Simulation summary

the reaction Co(acac)3(g) + Si2H6(g) → CoSi2(s) + 3 CH3CCH(g) + 6 CO(g) + 15/2 H2(g) (acac: acetylacetonate) was studied in ωB97M-V with measured sublimation enthalpies and rev-vdW-DF2's formation energy of the solid (remark: this method missed its lab check), where its enthalpy of reaction at 298 K equals 9.25 eV.
the reaction 5 MoH2Cp2(g) + 3 SiCl4(g) + 11 H2(g) → Mo5Si3(s) + 5 CpH(g) + 15/2 C2H4(g) + 5 C2H2(g) + 12 HCl(g) was studied in CCSD(T) with measured sublimation enthalpies and rev-vdW-DF2's formation energy of the solid, where its enthalpy of reaction at 298 K equals 14.12 eV.
the reaction Rh(C2H4)2Cp(g) + 49/6 O3(g) → Rh(s) + 9 CO2(g) + 13/2 H2O(g) was studied in CCSD(T) with measured sublimation enthalpies, where its enthalpy of reaction at 298 K equals -67.78 eV.
Within ωB97M(2) with measured sublimation enthalpies, the reaction MoOCl4(g) + 4 Al(CH3)3(g) → Mo(s) + 4 Al(CH3)2Cl(g) + CO(g) + 3 CH4(g) (remark: the same calculation in ωB97M-V missed its lab check) is found to have an enthalpy of reaction at 298 K of -5.43 eV.
Within ωB97M(2) with measured sublimation enthalpies and rev-vdW-DF2's formation energy of the solid, the reaction Ni(CH2CHCH2)Cp(g) + 13 AlH(CH3)2(g) → NiAl3(s) + Al(CH2CHCH2)(CH3)2(g) + AlCp(g) + 8 Al(CH3)3(g) + 13/2 H2(g) (remark: the same calculation in ωB97M-V missed its lab check) is found to have an enthalpy of reaction at 298 K of -5.56 eV.
the reaction 4 Zn(C2H5)2(g) + WOF4(g) → W(s) + 4 Zn(C2H5)F(g) + 7/2 C2H4(g) + CO(g) + 3 H2(g) was studied in CCSD(T) with measured sublimation enthalpies, where its enthalpy of reaction at 298 K equals 3.87 eV.
Within ωB97M-V with measured sublimation enthalpies, the reaction NiCp(NO)(g) + 5 NH3(g) → Ni(s) + 5 HCN(g) + 15/2 H2(g) + NO(g) (remark: this method missed its lab check) is found to have an enthalpy of reaction at 298 K of 7.94 eV.
Within ωB97M-V with measured sublimation enthalpies and rev-vdW-DF2's formation energy of the solid, the reaction MoBr4(g) + 3/2 Si2H6(g) → MoSi2(s) + SiBr4(g) + 9/2 H2(g) (remark: this method missed its lab check) is found to have an enthalpy of reaction at 298 K of -5.28 eV.
the reaction Ni(PF3)4(g) + SiH3Cl(g) → NiSi(s) + 4 PF3(g) + H2(g) + HCl(g) was studied in ωB97M-V with measured sublimation enthalpies and rev-vdW-DF2's formation energy of the solid (remark: this method missed its lab check), where its enthalpy of reaction at 298 K equals 0.60 eV.
the reaction Sc(MeCp)3(g) + 3 Al(C2H5)3(g) → Al3Sc(s) + 3 cyclo[C(CH2)CHCHCHCH](g) + 9 C2H4(g) + 6 H2(g) was studied in CCSD(T) with measured sublimation enthalpies and rev-vdW-DF2's formation energy of the solid, where its enthalpy of reaction at 298 K equals 12.20 eV.
the reaction Ru(cymene)(chd)(g) + 23/2 O3(g) → Ru(s) + 16 CO2(g) + 17/2 H2(g) + 5/2 H2O(g) (chd: 1,3-cyclohexadiene, cymene: p-cymene) was studied in CCSD(T) with measured sublimation enthalpies, where its enthalpy of reaction at 298 K equals -90.20 eV.
the reaction Ti(CH3)2Cp2(g) + 2 (CH3)3CNH2(g) → Ti(s) + 2 CpH(g) + 2 CH3C(CH3)NH(g) + 4 CH3(g) was studied in ωB97M(2) with measured sublimation enthalpies (remark: the same calculation in ωB97M-V missed its lab check), where its enthalpy of reaction at 298 K equals 10.97 eV.
Within CCSD(T) with measured sublimation enthalpies and rev-vdW-DF2's formation energy of the solid, the reaction 2 Ni(dmap)2(g) + SiH3CH3(g) → Ni2Si(s) + 2 Hdmap(g) + 2 CH3N(CH3)CH2C(CH3)O(g) + 3/2 H2(g) + CH3(g) (Hdmap: 1-dimethylamino-2-propanol, dmap: 1-dimethylamino-2-propoxide) is found to have an enthalpy of reaction at 298 K of 1.54 eV.
the reaction Ti(N(CH3)2)4(g) + 4 SiH2I2(g) → TiSi2(s) + 2 SiI4(g) + 2 HN(CH3)2(g) + 2 CH3NCH2(g) + 4 H2(g) was studied in ωB97M(2) with measured sublimation enthalpies and rev-vdW-DF2's formation energy of the solid (remark: the same calculation in ωB97M-V missed its lab check), where its enthalpy of reaction at 298 K equals 1.61 eV.
the reaction Cu(acac)2(g) + 4 Al(CH3)3(g) → CuAl2(s) + 2 Al(acac)(CH3)2(g) + 8 CH3(g) (acac: acetylacetonate) was studied in ωB97M-V with measured sublimation enthalpies and rev-vdW-DF2's formation energy of the solid (remark: this method missed its lab check), where its enthalpy of reaction at 298 K equals 8.47 eV.
Within CCSD(T) with measured sublimation enthalpies and rev-vdW-DF2's formation energy of the solid, the reaction NbCp(CO)4(g) + 4 SiH3Cl(g) → NbSi2(s) + 2 SiH2Cl2(g) + 5/3 CH3CCH(g) + 4 CO(g) + 19/6 H2(g) is found to have an enthalpy of reaction at 298 K of 1.85 eV.
the reaction Ti(N(CH3)2)4(g) + SiH4(g) → TiSi(s) + 4 CH3NCH2(g) + 4 H2(g) was studied in ωB97M(2) with measured sublimation enthalpies and rev-vdW-DF2's formation energy of the solid (remark: the same calculation in ωB97M-V missed its lab check), where its enthalpy of reaction at 298 K equals 4.04 eV.
the reaction Cu(hfac)2(g) + H2(g) → Cu(s) + 2 Hhfac(g) (Hhfac: hexafluoroacetylacetone (enol), hfac: hexafluoroacetylacetonate) was studied in ωB97M(2) with measured sublimation enthalpies (remark: the same calculation in ωB97M-V missed its lab check), where its enthalpy of reaction at 298 K equals -0.76 eV.
the reaction 1/2 [ScBr3]2(g) + 4 SiH4(g) → ScSi(s) + 3 SiH3Br(g) + 7/2 H2(g) was studied in CCSD(T) with measured sublimation enthalpies and rev-vdW-DF2's formation energy of the solid, where its enthalpy of reaction at 298 K equals 1.24 eV.
the reaction TaH3Cp2(g) + Si2Cl6(g) + 19/6 H2(g) → TaSi2(s) + 10/3 CH3CCH(g) + 6 HCl(g) was studied in CCSD(T) with measured sublimation enthalpies and rev-vdW-DF2's formation energy of the solid, where its enthalpy of reaction at 298 K equals 7.49 eV.
the reaction Ir(CH2CHCH2)3(g) → Ir(s) + 3 CH2CCH2(g) + 3/2 H2(g) was studied in ωB97M(2) with measured sublimation enthalpies (remark: the same calculation in ωB97M-V missed its lab check), where its enthalpy of reaction at 298 K equals 4.23 eV.